First-principles data

When Ti6PtAl2 (P-62m) is calculated with r²SCAN, the lowest optical-branch frequency at the BZ center (negative for an imaginary mode) is 112.0 cm^-1. When orthorhombic CrPd2Zn (Fmmm) is calculated with r²SCAN, the density of states within about 0.4 eV of the Fermi energy is 0.512 states/eV per atom, the polycrystalline shear modulus in the Voigt-Reuss-Hill approximation is 57.14 GPa, the Young's modulus E in the Hill approximation is 151.9 GPa, the highest zone-center phonon frequency of the computed cell is 240.8 cm^-1, the max. atomic spin moment ms is 3.595 μB and the Poisson's ratio νH in the Hill approximation is 0.329. We ran GGA-PBEsol on MnRuNiAl (F-43m) (+2.25% uniaxial strain along [001], other dimensions held) and found that its magnetization M is 0.99 Bohr magnetons per atom. When Sc2InYN4 (P4mm) is calculated with mBJ, the me* is 0.41 m0. When rhombohedral CsRhTe2 (R-3m) is calculated with PET-OMat-S (machine-learned potential), the lowest optical-branch frequency at the BZ center (negative for an imaginary mode) is 38.16 cm^-1, the orientation-averaged phonon thermal conductivity at 300 K is 1.720 W/mK, the κL perpendicular to c at 300 K is 2.108 W/mK, the phonon thermal conductivity along the c-axis at 300 K is 0.942 W/mK and the mean phonon thermal conductivity κph at 300 K, excluding phonon-isotope scattering is 1.726 W/mK. When tetragonal AsHgLaO (P4/nmm) is calculated with r2SCAN+rVV10, the calculated energy band gap is 0.38 eV. When ScSb3STe5 (R3m) is calculated with r2SCAN+rVV10, the hole effective mass (harmonic mean over directions) is 0.397 m0. We ran HISS+SOC on tetragonal AlBGa2P4 (I-42m) and found that its calculated energy band gap is 2.10 eV.